Simulation summary

At the HSE06-D3(BJ)//r2SCAN+rVV10 level, the reaction Cl* + H* → HCl(g) (recombinative desorption) at neighbouring atoms of two dimers in one row (Si-Cl and Si-H) on Si(001)-(2×1):H with one Sn atom in the nearest like top-layer position not directly bonded to the reaction site, which is itself not part of the H coverage (2.36 nm² supercell) (remark: not checked against measurements) shows an energy of reaction to the separated products of 3.17 eV.

According to RPBE//rev-vdW-DF2, *CNH → *CN + *H over Ir(111) has an ETS − EIS, with the adsorbed reactant as initial state of 1.55 eV.

According to GGA-PBEsol, orthorhombic SrPtIn intermetallic (Pnma, No. 62) (r2SCAN-relaxed structure, b < a < c) has a ballistic conductance per unit area across the (111) plane of 0.466 ×10¹⁵ S/m².

At the LDA level, orthorhombic Pca2₁ HfO2 ((111) film, -1% biaxial strain, single domain, axis 1 = long axis, axis 3 ∥ P (fluorite reference)) (remark: not checked against measurements) shows a piezoelectric modulus d33,f of a laterally clamped film along the surface normal of -1.80 pm/V.

At the r2SCAN+rVV10 level, Sr-doped, O-deficient tetragonal Hf0.5Zr0.5O2 (P42/nmc) with Sr on 3.12% of cation sites and compensating vacancies on 1.56% of O sites (epitaxially strained to the (111) plane of the polar phase at 0% biaxial strain, in its own lowest-energy orientation, single Zr16Hf15SrO63 SQS) shows an average Bader charge of Sr of 1.59 e, an average Bader charge of Hf of 2.73 e, an average Bader charge of Zr of 2.70 e and an average Bader charge of O of -1.36 e.

At the B2GP-PLYP-D3(BJ)//ωB97X-D3(BJ) level, the gas-phase dissociative ionization e⁻ + acac → CH3CCHC(O)CH3 + O⁺ + 2 e⁻ (parent molecule: the neutral radical of the acetylacetonato ligand) (remark: not checked against measurements) shows a thermochemical threshold Eth(0 K) of 18.97 eV.

At the RPBE//r2SCAN+rVV10 level, the etch step (*O)3Si(OCH3) + HF(g) + H2O(g) → (*O)2SiF(OCH3) + *OH + H2O(g) (HF breaking the Si-O back bond, with H2O as the proton's relay) on OH-terminated SiO2(101) (α-cristobalite, single silanols, 4.9 OH nm⁻²) (cell area 1.63 nm²) (remark: r2SCAN+rVV10 missed its lab check on barriers; a better way to the gas may need less) shows an overall energy barrier (largest increase from any state to a subsequent one, including desorption) of 1.73 eV.

At the transition-state theory on optB88-vdW//r2SCAN+rVV10 level, (cyclopentadienyl)tris(dimethylamido)hafnium adsorbed on a full inhibitor layer of trimethoxy(propyl)silane (bound by Si(nPr)(OMe)3 → SiC6H15O3* + ½ H2; 1.9 per nm²) on bare Ru(0001) (1.57 nm² cell, gas at 10 Pa) (remark: not checked against measurements; with estimated vibrations) shows a log10 of the equilibrium fractional coverage by the intact molecule at 250 °C, ignoring reactions of -6.7.

According to scalar-relativistic Hartree-Fock, the Mg–La pair (neutral atoms, isolated) (lowest-lying state found, central collision (b = 0), energy in the centre-of-mass frame) (remark: not checked against measurements) has a closest-approach distance at 1 eV of 2.567 Å, a closest-approach distance at 3 eV of 2.231 Å, a closest-approach distance at 10 eV of 1.801 Å, a closest-approach distance at 30 eV of 1.451 Å, a closest-approach distance at 100 eV of 1.069 Å and a closest-approach distance at 300 eV of 0.785 Å.

At the r²SCAN level, substitutional Au in diamond-cubic germanium (remark: the spin is unsure) shows a number of unpaired electrons in the +1 charge state of 0.0, a number of unpaired electrons in the 0 charge state of 1, a number of unpaired electrons in the -1 charge state of 0.0 and an Au local moment for q = 0 (PAW sphere) of 0.13 μ_B.

At the HSE06 on r2SCAN geometries level, an O atom (bonded to 3 In; 3.77 Å from the defect) at an O vacancy (charge +2; the missing O was bonded to 2 Ga and 3 Zn; nearest metals Zn at 2.1 Å, Ga at 2.2 Å, Zn at 2.4 Å, Zn at 2.4 Å and Ga at 2.8 Å) in low-density amorphous InGaZnO4 (5.53 g/cm³) (remark: such values missed their lab check; a learned potential made the glass; includes a lasting rearrangement of the glass) shows a ¹⁷O C_Q of 4.49 MHz.

According to transition-state theory on HSE06-D3(BJ)//r2SCAN+rVV10, tetrakis(dimethylamido)molybdenum adsorbed on a full inhibitor layer of acetic acid (bound by AcOH + NH2* → C2H3O2* + NH3; 4.3 per nm²) on amorphous Si3N4 with 4.3 NH2 and 4.3 NH per 100 Å² of surface (surface cell area 1.16 nm², p = 10 Pa) (remark: not checked against measurements; one patch of a glass that a learned potential made; the slab has a lower form; with estimated vibrations) has a log10 of the equilibrium fractional coverage by the intact molecule at 250 °C, ignoring reactions of -8.5.

According to B2GP-PLYP-D3(BJ)//ωB97X-D3(BJ), the gas-phase dissociative electron attachment e⁻ + Co(CO)2(NO)(NCMe) → Co(CO)2(NCMe)⁻ + NO (NCMe: acetonitrile) (remark: not checked against measurements; the double hybrid and the other functionals disagree) has a thermochemical threshold Eth(0 K) of -2.24 eV.

According to r2SCAN+rVV10, SiCl4 adsorbed on Si(100)-(2×1):H with one H per dimer atom (surface cell area 1.18 nm²) has a shortest silicon–hydrogen distance, from the molecule to the surface of 3.13 Å.

According to r²SCAN, an O atom (bonded to 2 In and 2 Zn; 3.17 Å from the defect) at interstitial H (charge -1; as a hydroxyl; nearest metals Zn at 2.6 Å, In at 2.7 Å, In at 2.8 Å, Zn at 2.9 Å and Zn at 2.9 Å) in amorphous In-Zn oxide (In:Zn = 1:3) (remark: not checked against measurements; a learned potential made the glass; it may ionize in a larger cell; metals trap two of the electrons, and in HSE06 such forms are almost never as stable as charge +1; without the cell's charged background, about 0.2 eV higher per unit of positive charge; with the core hole its sign may differ) has a ΔEB(O 1s, initial state) with respect to the pristine-film O average of 0.47 eV and a change in the atom's initial-state O 1s binding energy on introducing the defect of -0.01 eV.

According to PBE0-D3(BJ), gaseous ScCp2(NMe2) has a shortest Sc-C distance, centre to ligand of 2.473 Å, a longest scandium-carbon distance from centre to ligand of 2.505 Å, a d(Sc-N), centre to ligand of 2.038 Å, a partial charge on the central Sc from IAO population analysis of 1.30 e and a Q_Bader of the central Sc of 1.86 e.

At the transition-state theory on r2SCAN+rVV10 level, the reaction SiH3* → SiH2* + H* (decomposition of an adsorbed fragment; the group's H moves to a surface Si atom that is three or more bonds from its site, and its Si atom bonds to a surface Si atom that is two bonds from its site) at the two atoms of one dimer (Ge-SiH3 and Ge-H) on otherwise clean silicon (001)-(2×1) surface (2.36 nm² supercell) (remark: this method missed its lab check on barriers; a bare dimer is flat rather than buckled in some state; a lower path may exist; a spin crossing wasn't calculated) shows a log k (base 10, s⁻¹), 400 °C of 6.7, a log k (base 10, s⁻¹), 600 °C of 8.1, a log k (base 10, s⁻¹), 800 °C of 8.9 and a log k (base 10, s⁻¹), 1000 °C of 9.5.

According to B2GP-PLYP-D3(BJ)//ωB97X-D3(BJ), the gas-phase dissociative ionization e⁻ + ZrCp(NH2)2 → Zr(NH2)2⁺ + Cp + 2 e⁻ (remark: not checked against measurements) has a thermochemical threshold Eth(0 K) of 10.70 eV.

According to harmonic transition-state theory on RPBE//rev-vdW-DF2, the reaction Ti(cyclo[CCHCHCHCH])Cl3* → TiCl3* + cyclo[CCHCHCHCH]* on Si-terminated TiSi(210) (axes b < c < a) has a base-10 logarithm of the per-site reverse rate constant in s⁻¹ at 300 °C and unit coverages of 10.0.

At the ωB97X-D3(BJ) level, gaseous MgH(NEtMe)⁻ (doublet, anion of: (ethylmethylamido)hydridomagnesium) shows a ZPE of 3.082 eV.

According to HSE06 on r2SCAN geometries, an O atom (bonded to 1 Ga and 2 Zn; 2.88 Å from the defect) at interstitial H (charge +1; as a hydroxyl; nearest metals Ga at 2.4 Å, Zn at 2.5 Å, Zn at 2.5 Å, Zn at 2.6 Å and Zn at 2.8 Å) in a-GaZnO (Ga:Zn = 1:2) (remark: such values missed their lab check; a learned potential made the glass; includes a lasting rearrangement of the glass) has a ¹⁷O C_Q of 4.85 MHz.

At the HSE level, an O atom (bonded to 1 H at 0.97 Å and 2 Si at 1.77 Å; bonded to the added H; 5.4 Å into the amorphous SiO2 from the interface) at interstitial H (charge +1; 4.5 Å into the amorphous SiO2 from the interface) in a stack of SiO2 on Si0.75Ge0.25(001) strained to Si (remark: one small model of the interface; the alloy is an ordered stand-in) shows an oxygen partial atomic charge (IAO scheme, ground state) of -0.75 e.

According to harmonic transition-state theory on optB88-vdW//rev-vdW-DF2, the reaction NH* → H* + N* on W(110) (remark: the same calculation in rev-vdW-DF2 missed its lab check on barriers) has a lg(k_fwd/s⁻¹) at 200 °C of 1.2, a lg(k_fwd/s⁻¹) at 300 °C of 3.3, a lg(k_fwd/s⁻¹) at 400 °C of 4.8 and a base-10 logarithm of the per-site reverse rate constant in s⁻¹ at 300 °C and unit coverages of 0.5.

At the B3LYP-D4/C-PCM with no outer waters level, [GaF2(H2O)4]⁺(aq) (oct., spin mult. 1) shows an O–H bond length for the most positively charged H of 0.973 Å, an E_ZPE of 270.6 kJ mol⁻¹ and a CN(Ga) of 6.

At the transition-state theory on optB88-vdW//r2SCAN+rVV10 level, the reaction Ru(EtCp)2 → C14H17Ru* + H* (by C-H scission; Ru(EtCp)2 = bis(ethylcyclopentadienyl)ruthenium) at a full inhibitor layer of aniline (bound by aniline + OH* → C6H6N* + H2O; 3.6 per nm²) on wurtzite CoO(0001) with 5.7 bridging OH per nm² (a model of cobalt's native oxide) (1.40 nm² cell, gas at 10 Pa) (remark: not checked against measurements; an unconfirmed saddle; other bonds change too; the product can fall back, so it assumes a further step that takes 1 s; this method nearly closes the oxide's gap; with estimated vibrations) shows a log10 of the net turnover frequency in s⁻¹ at 150 °C, neglecting competing reactions of -15.9, a log10 of the net turnover frequency in s⁻¹ at 250 °C, neglecting competing reactions of -15.6 and a log10 of the net turnover frequency in s⁻¹ at 350 °C, neglecting competing reactions of -15.4.

At the r²SCAN level, the 12 O atoms (those within 4 Å of the defect) at interstitial H (charge -1; as H on metal; nearest metals Ga at 1.6 Å, Ga at 2.0 Å, Ga at 2.4 Å, In at 3.1 Å and Ga at 3.2 Å) in amorphous In-Ga oxide (In:Ga = 1:5) (remark: not checked against measurements; a learned potential made the glass; usually not the lowest form at this charge; without the cell's charged background, about 0.2 eV higher per unit of positive charge) shows an average initial-state O 1s core-level binding energy shift relative to the same atoms in the defect-free structure of -0.13 eV.

According to r2SCAN with semicore states, an O atom (bonded to 2 In and 1 Zn at 1.98 to 2.09 Å) in amorphous mixed oxide of indium, gallium and zinc in the atomic proportions 2:1:1 (undefected host, quenched structure no. 2) (remark: such values missed their lab check; a learned potential made the glass) has a ¹⁷O C_Q of 3.81 MHz.

According to binary-encounter-Bethe (BEB) theory on Hartree-Fock orbitals with an ωB97M-V threshold, gaseous cyclohexanone has a peak total electron-impact ionisation cross-section of 15.0 Å².

At the HSE06-D3//r2SCAN+rVV10 level, Ta(NMe2)5 adsorbed on bare monoclinic ZrO2(-111) (molecular adsorption, coverage 0.75 nm⁻²) (remark: not checked against measurements; partly dissociated, with a bond stretched by over 18%) shows an adsorbate binding energy Eb (more negative = stronger binding) of -2.69 eV.

According to HSE06//r2SCAN+rVV10, the reaction 1/2 H2(g) → H(surface) on otherwise clean (10-10) surface of wurtzite ZnO at an adsorbed hydrogen coverage of 17.9 atoms nm⁻² (1.34 nm² supercell) (remark: not checked against measurements; a rebuilt layer, which a real surface needn't reach) has a mean energy change of the reaction on going from zero to this coverage of -0.19 eV and a mean energy change of the reaction on going from 11.9 nm⁻² to this coverage of -0.02 eV.

According to rev-vdW-DF2, SiCl3F adsorbed on Mo/Si-terminated tetragonal MoSi2(110) has a shortest bond between an Si atom of the adsorbate and an Si atom of the surface of 2.42 Å, a smallest bond length between Cl of the adsorbate and Mo of the surface of 2.56 Å, a d(F–Si) in the adsorbate of 1.61 Å and a longest Si-Cl bond length in the adsorbate of 2.35 Å.

At the scalar-relativistic LDA level, the Sr–Y pair (neutral atoms, isolated) (lowest electronic state found, relative to the separated-atom limit) (remark: not checked against measurements) shows an energy relative to the separated atoms at R = 0.7 Å of 733.5 eV, an energy relative to the separated atoms at R = 0.8 Å of 465.5 eV, an energy relative to the separated atoms at R = 0.9 Å of 304.8 eV, an energy relative to the separated atoms at R = 1 Å of 202.6 eV, an energy relative to the separated atoms at R = 1.1 Å of 136.6 eV and an energy relative to the separated atoms at R = 1.2 Å of 92.79 eV.